Computed values

Formula  System  Method  Remark  Result
Ta$_3$N$_5$ with an amorphous structure  reaction Ta-N + NH3 → Ta-NH2 + H-N of one molecule with one Ta-N bond, d(Ta–N) = 2.08 Å, chosen as typical, attacked TaN_6 site, leaving N coordinated by 4 Ta (99°, 103°, 110° to the bond), clean host, no molecule yet  r2SCAN+rVV10  a learned potential made the glass  Bader charge of the attacked Ta 2.61 e; Bader charge of the leaving N -1.56 e
amorphous Ta2O5  reaction Ta-O + CH3OH → Ta-OCH3 + H-O of one molecule with one Ta-O bond, at one 1.84 Å bond picked as typical, with the attacked Ta bonded to 6 O, and the leaving O to 2 Ta at an angle of 145° to the bond, in the product  r2SCAN+rVV10  a learned potential made the glass; other bonds change too; the attacked bond doesn't fully break  Bader charge of the attacked Ta 2.97 e; Bader charge of the leaving O -1.28 e; Bader charge of the molecule's O -1.17 e; Bader charge of the transferred H 0.66 e